cubic intermetallic Pd6PtAg [Fm-3m] was studied in r2SCAN meta-GGA, where its interband ε2 (3 eV) equals 8.9 and its interband ε2 (5 eV) equals 5.0.
Within r2SCAN meta-GGA, orthorhombic yttrium magnesium boride (YMgB) [Cmcm] is found to have an interband ε2 (0.5 eV) of 54, an interband ε2 (0.75 eV) of 28, an interband ε2 (1 eV) of 23, an interband ε2 (1.25 eV) of 23, an interband ε2 (1.5 eV) of 31 and an interband ε2 (2 eV) of 16.
Within r2SCAN meta-GGA, tetragonal intermetallic Ca5Mg [P4/mmm] is found to have an interband ε2 (3 eV) of 2.6 and an interband ε2 (5 eV) of 2.7.
tetragonal zirconium iridium aluminum boride (Zr2Ir5AlB2) [P4/mbm] was studied in r2SCAN meta-GGA, where its interband ε2 (0.5 eV) equals 27, its interband ε2 (0.75 eV) equals 28, its interband ε2 (1 eV) equals 16, its interband ε2 (1.25 eV) equals 13, its interband ε2 (1.5 eV) equals 12 and its interband ε2 (2 eV) equals 16.
Within r2SCAN meta-GGA, YPd6Au5 [Cmmm] is found to have an interband ε2 (0.5 eV) of 80, an interband ε2 (0.75 eV) of 35, an interband ε2 (1 eV) of 26, an interband ε2 (1.25 eV) of 25, an interband ε2 (1.5 eV) of 23 and an interband ε2 (2 eV) of 20.
hexagonal titanium gallium nitride (Ti2GaN) [P6_3/mmc] was studied in r2SCAN meta-GGA, where its interband ε2 (0.5 eV) equals 29, its interband ε2 (0.75 eV) equals 33, its interband ε2 (1 eV) equals 33, its interband ε2 (1.25 eV) equals 25, its interband ε2 (1.5 eV) equals 24 and its interband ε2 (2 eV) equals 22.
Within r2SCAN meta-GGA, hexagonal intermetallic CaMg14Hf [P-6m2] is found to have an interband ε2 (3 eV) of 5.6 and an interband ε2 (5 eV) of 1.9.
cubic intermetallic CaLaIr4 [F-43m] was studied in r2SCAN meta-GGA, where its interband ε2 (0.5 eV) equals 58, its interband ε2 (0.75 eV) equals 70, its interband ε2 (1 eV) equals 50, its interband ε2 (1.25 eV) equals 57, its interband ε2 (1.5 eV) equals 67 and its interband ε2 (2 eV) equals 33.
orthorhombic yttrium palladium oxide (Y3PdO) [Cmcm] was studied in r2SCAN meta-GGA, where its interband ε2 (3 eV) equals 5.8 and its interband ε2 (5 eV) equals 5.6.
SrRhPtAl5 [Imm2] was studied in r2SCAN meta-GGA, where its interband ε2 (0.5 eV) equals 58, its interband ε2 (0.75 eV) equals 43, its interband ε2 (1 eV) equals 34, its interband ε2 (1.25 eV) equals 34, its interband ε2 (1.5 eV) equals 21 and its interband ε2 (2 eV) equals 11.
Within r2SCAN meta-GGA, orthorhombic Zr3GeP [Cmcm] is found to have an interband ε2 (0.5 eV) of 44, an interband ε2 (0.75 eV) of 42, an interband ε2 (1 eV) of 33, an interband ε2 (1.25 eV) of 30, an interband ε2 (1.5 eV) of 25 and an interband ε2 (2 eV) of 18.
tetragonal intermetallic NbNiRhGa [I-4m2] was studied in r2SCAN meta-GGA, where its interband ε2 (3 eV) equals 24 and its interband ε2 (5 eV) equals 11.
Within r2SCAN meta-GGA, orthorhombic intermetallic SrIn3 [Cmcm] is found to have an interband ε2 (0.5 eV) of 67, an interband ε2 (0.75 eV) of 47, an interband ε2 (1 eV) of 47, an interband ε2 (1.25 eV) of 40, an interband ε2 (1.5 eV) of 30 and an interband ε2 (2 eV) of 22.
monoclinic intermetallic Sr2Cu3Ga2 [C2/m] was studied in r2SCAN meta-GGA, where its interband ε2 (0.5 eV) equals 68, its interband ε2 (0.75 eV) equals 49, its interband ε2 (1 eV) equals 36, its interband ε2 (1.25 eV) equals 21, its interband ε2 (1.5 eV) equals 15 and its interband ε2 (2 eV) equals 12.
Within r2SCAN meta-GGA, tetragonal AlInCu2Pd2Zr2 [P-4m2] is found to have an interband ε2 (3 eV) of 11 and an interband ε2 (5 eV) of 14.
Within r2SCAN meta-GGA, monoclinic intermetallic La3Rh4Ga2 [C2/m] is found to have an interband ε2 (0.5 eV) of 65, an interband ε2 (0.75 eV) of 39, an interband ε2 (1 eV) of 33, an interband ε2 (1.25 eV) of 29, an interband ε2 (1.5 eV) of 22 and an interband ε2 (2 eV) of 19.
Within r2SCAN meta-GGA, LaV2Al20 [Fd-3m] is found to have an interband ε2 (3 eV) of 19 and an interband ε2 (5 eV) of 8.4.
Within r2SCAN meta-GGA, LaRhPdP2 [P4/nmm] is found to have an interband ε2 (0.5 eV) of 47, an interband ε2 (0.75 eV) of 30, an interband ε2 (1 eV) of 21, an interband ε2 (1.25 eV) of 19, an interband ε2 (1.5 eV) of 17 and an interband ε2 (2 eV) of 11.
Within r2SCAN meta-GGA, orthorhombic intermetallic V2RhIr3 [Cmmm] is found to have an interband ε2 (0.5 eV) of 95, an interband ε2 (0.75 eV) of 66, an interband ε2 (1 eV) of 60, an interband ε2 (1.25 eV) of 55, an interband ε2 (1.5 eV) of 49 and an interband ε2 (2 eV) of 49.
tetragonal intermetallic CaMg2Au2 [I4/mmm] was studied in r2SCAN meta-GGA, where its interband ε2 (0.5 eV) equals 43, its interband ε2 (0.75 eV) equals 69, its interband ε2 (1 eV) equals 32, its interband ε2 (1.25 eV) equals 17, its interband ε2 (1.5 eV) equals 17 and its interband ε2 (2 eV) equals 12.
monoclinic zirconium nitride (Zr4N3) [C2/m] was studied in r2SCAN meta-GGA, where its interband ε2 (3 eV) equals 10 and its interband ε2 (5 eV) equals 4.6.
Within r2SCAN meta-GGA, monoclinic lanthanum gallium silicide (La3Ga4Si2) [C2/m] is found to have an interband ε2 (3 eV) of 16 and an interband ε2 (5 eV) of 8.0.
tetragonal indium selenide (In2Se) [I4_1/amd] was studied in r2SCAN+rVV10, where its interband ε2 (3 eV) equals 26 and its interband ε2 (5 eV) equals 5.8.
Within r2SCAN meta-GGA, tetragonal lanthanum ruthenium gold nitride (La2RuAuN) [P4/mmm] is found to have an interband ε2 (3 eV) of 7.1 and an interband ε2 (5 eV) of 7.5.